crystal	space group	case	theory	result
orthorhombic AgTl2KH4	Imm2, #44	-	WC	formation enthalpy 0.1 eV atom⁻¹
tetragonal Fe2CaSi2	I4/mmm, #139	(101) surface, slab thickness = 10.8 Å	HSE12s	calculated energy gap 0.0 eV